PtGaSi (space group R-3m) was studied in r2SCAN meta-GGA, where its G equals 23 GPa and its Young's modulus E equals 65 GPa.
Hf2Zr2N5H (space group C2) was studied in DFT (PBEsol), where its G equals 146 GPa and its Young's modulus E equals 359 GPa.
Ni2SiP5 (space group C2/m) was studied in r2SCAN meta-GGA, where its G equals 86 GPa and its Young's modulus E equals 212 GPa.
zinc blende aluminum phosphide (space group F-43m) was studied in r2SCAN+rVV10, where its G equals 51 GPa and its Young's modulus E equals 129 GPa.
ilmenite-type zinc metatitanate (space group R-3) was studied in r2SCAN+U+rVV10, where its G equals 65 GPa and its Young's modulus E equals 177 GPa.
Within r2SCAN+rVV10, TlTcO4 (space group I41/a) is found to have a G of 7 GPa and a Young's modulus E of 20 GPa.
Within r2SCAN meta-GGA, tantalum nitride (TaN) (space group Amm2) is found to have a G of 230 GPa and a Young's modulus E of 565 GPa. In experiments on TaN (ε, P-62m), the Young's modulus is 575.65 GPa (293 K).
Within r2SCAN meta-GGA, PbSbF7 (space group P-1) is found to have a G of 9 GPa and a Young's modulus E of 24 GPa.